crystal; case; method; remark; result
gas-phase oxidative addition Ru(acac)2(CO) + CH3CH2I → Ru(C2H5)(acac)2I(CO); acac: acetylacetonate; ωB97M-V//ωB97X-D3(BJ); "this method missed its lab check on transition metals' reaction enthalpies; the path may end in a higher isomer of the product"; "enthalpy of reaction at 298 K 27.0 kJ mol⁻¹; ΔrG(100 °C, 1 bar) 98.5 kJ mol⁻¹; ΔrG(200 °C, 1 bar) 117.9 kJ mol⁻¹; ΔrG(300 °C, 1 bar) 137.2 kJ mol⁻¹; ΔrG(400 °C, 1 bar) 156.4 kJ mol⁻¹"
the gas-phase ligand exchange Ti(N(CH3)2)3Cp + Si2H6 → TiH(N(CH3)2)2Cp + CH3N(CH3)SiH2SiH3; -; PW6B95-D3(BJ)//ωB97X-D3(BJ); not checked against measurements; enthalpy of reaction at 298 K 34.7 kJ mol⁻¹
homogeneous gas reaction in which MoO2Cl2 and In(CH3)3 swap ligands to yield MoO2(CH3)Cl and In(CH3)2Cl; -; PW6B95-D3(BJ)//ωB97X-D3(BJ); not checked against measurements; enthalpy of reaction at 298 K -43.5 kJ mol⁻¹
gas-phase reaction TiF4 + CH3SH → Ti(CH3S)F3 + HF; -; PW6B95-D3(BJ)//ωB97X-D3(BJ); the same calculation in ωB97M-V missed its lab check on transition metals' reaction enthalpies; enthalpy of reaction at 298 K 74.8 kJ mol⁻¹
gas-phase protolysis Ru(C2H5)Cp(CO)2 + PH3 → Ru(PH2)Cp(CO)2 + C2H6; -; r²SCAN-D4//ωB97X-D3(BJ); the same calculation in ωB97M-V missed its lab check on transition metals' reaction enthalpies; enthalpy of reaction at 298 K -91.9 kJ mol⁻¹
gas-phase reaction MoBr4 + H2O2 → Mo(OOH)Br3 + HBr; -; r²SCAN-D4//ωB97X-D3(BJ); the same calculation in ωB97M-V missed its lab check on transition metals' reaction enthalpies; enthalpy of reaction at 298 K -4.3 kJ mol⁻¹
Pt(acac)2(g) + NH2(g) → Pt(CH3C(O)CHC(CH2)O)(acac)(g) + NH3(g); acac: acetylacetonate; PW6B95-D3(BJ)//ωB97X-D3(BJ); the same calculation in ωB97M-V missed its lab check on transition metals' reaction enthalpies; enthalpy of reaction at 298 K -57.7 kJ mol⁻¹
homogeneous gas reaction in which WH3F3 and SiH4 swap ligands to yield WH4F2 and SiH3F; -; PW6B95-D3(BJ)//ωB97X-D3(BJ); not checked against measurements; enthalpy of reaction at 298 K -2.9 kJ mol⁻¹
gas-phase ligand exchange Ni(tmeda)Cl2 + AlI3 → Ni(tmeda)ClI + AlClI2; tmeda: tetramethylethylenediamine; r²SCAN-D4//ωB97X-D3(BJ); not checked against measurements; enthalpy of reaction at 298 K -26.9 kJ mol⁻¹
the gas-phase ligand exchange SiHCl2CH3 + Al(CH3)3 → SiHCl(CH3)2 + Al(CH3)2Cl; -; PW6B95-D3(BJ)//ωB97X-D3(BJ); not checked against measurements; enthalpy of reaction at 298 K -79.7 kJ mol⁻¹
gas-phase reaction Mo(cyclo[CH2CHCHCHCHCHCH])(CO)2 + Si(OH)(CH3)(OSiH3)2 → MoH(cyclo[CH2CHCHCHCHCHCH])(OSi(CH3)(OSiH3)2)(CO)2; "second reactant: a molecular model of a silanol beside a methyl; surface modeled: a low-k organosilicate"; PW6B95-D3(BJ)//ωB97X-D3(BJ); "not checked against measurements; the path may end in a higher isomer of the product"; enthalpy of reaction at 298 K -76.0 kJ mol⁻¹
homogeneous gas reaction in which Al(CH3)2Cl and GeH4 swap ligands to yield AlH(CH3)Cl and GeH3CH3; -; r²SCAN-D4//ωB97X-D3(BJ); not checked against measurements; enthalpy of reaction at 298 K 23.8 kJ mol⁻¹
homogeneous gas reaction in which ScCl3 and BBr3 swap ligands to yield ScBrCl2 and BBr2Cl; -; PW6B95-D3(BJ)//ωB97X-D3(BJ); not checked against measurements; enthalpy of reaction at 298 K -12.2 kJ mol⁻¹
gas-phase reaction Ru(dmbd)(CO)2 + C6H5OH → RuH(OC6H5)(dmbd)(CO)2; "second reactant: a molecular model of a phenolic hydroxyl; surface modeled: an oxidised carbon mask, or a resist; dmbd: 2,3-dimethylbutadiene"; PBE0-D3(BJ)//ωB97X-D3(BJ); not checked against measurements; enthalpy of reaction at 298 K -17.1 kJ mol⁻¹
gas-phase reaction ZrF4 + HBr → ZrBrF3 + HF; -; PBE0-D3(BJ)//ωB97X-D3(BJ); the same calculation in ωB97M-V missed its lab check on transition metals' reaction enthalpies; enthalpy of reaction at 298 K 20.1 kJ mol⁻¹
homogeneous gas reaction in which GaH(CH3)2 and AlH3 swap ligands to yield GaH2(CH3) and AlH2(CH3); -; PBE0-D3(BJ)//ωB97X-D3(BJ); not checked against measurements; enthalpy of reaction at 298 K -12.4 kJ mol⁻¹